CdHg2Zn3Te6 (space group P3m1) was studied in PET-MAD-S 1.6+D3(BJ) (machine-learned potential), where its energy of formation equals -0.4 eV per atom.

Within HSE06, KLu2NbO6 (space group C2/m) (remark: doubtful: it includes the strain energy of another functional's geometry) is found to have an energy of formation of -3.1 eV per atom.

CsK2Tl2H5 (space group C2/m) was studied in r2SCAN, where its energy of formation equals 0.0 eV per atom.

Sr5Al (space group R32) was studied in LDA (remark: doubtful: it includes the strain energy of another functional's geometry), where its energy of formation equals 0.1 eV per atom.

Within PET-OMAD-S (machine-learned potential), Zr3BC3 (space group P4/mmm) is found to have an energy of formation of -0.8 eV per atom.

Within PBEsol, CaTiZnGa (space group F-43m) is found to have an energy of formation of -0.1 eV per atom.

Within PBEsol, CuMn2As2O8 (space group P-1) is found to have an energy of formation of -1.2 eV per atom.

Within PBEsol, Sc2AlN3 (space group Pmmn) is found to have an energy of formation of -1.8 eV per atom.